HSE06@PBE gives MoSTe (Cm) a calculated band gap of 1.09 eV.